GW (G₀W₀@r2SCAN) predicts that Mg<sub>3</sub>BN<sub>3</sub> (P4/mmm) ((100) in-plane biaxial strain of -0.75%) has a computed E<sub>g</sub> of 1.63 eV.
SCAN+rVV10 predicts that SnPd (P6/mmm) (remark: doubtful: it includes the strain energy of another functional's geometry) has an E<sub>f</sub> of -0.40 eV per atom.
DFT-PBEsol predicts that ordered Zn<sub>0.375</sub>Cd<sub>0.625</sub>S (Pm) has an atomic volume of 22.6 Å³ per atom.
SevenNet-l3i5 (machine-learned potential) gives AuCd4 (I4/m) an E<sub>f</sub> of -0.09 eV per atom.